Q: What does transition-state theory on rev-vdW-DF2//r2SCAN+rVV10 (no better than guessing on published processes) give for the initial uptake of (benzene)(1,3-cyclohexadiene)ruthenium with no inhibitor on bare Ru(0001) vs. hydroxylated m-ZrO2(-111), σ(μ-OH) = 4.5 nm⁻² (under 10 Pa of precursor) (remark: this method missed its lab check on sticking probabilities; first steps on ideal surfaces, not a film's selectivity; the limits are for a further step that takes 1 s or no time; this approach missed its lab check on selectivity; uptake on Ru(0001) may be too high; uptake on ZrO2 may be too low)?
A: The lower bound on the uptake rate on Ru(0001) relative to that on ZrO2 at 150 °C, as log10 is 11.8, the lower bound on the uptake rate on Ru(0001) relative to that on ZrO2 at 250 °C, as log10 is 10.7, the lower bound on the uptake rate on Ru(0001) relative to that on ZrO2 at 350 °C, as log10 is 9.9, the upper limit of log10 of the uptake rate on Ru(0001) over that on ZrO2 at 150 °C is 22.1, the upper limit of log10 of the uptake rate on Ru(0001) over that on ZrO2 at 250 °C is 19.6 and the upper limit of log10 of the uptake rate on Ru(0001) over that on ZrO2 at 350 °C is 17.3.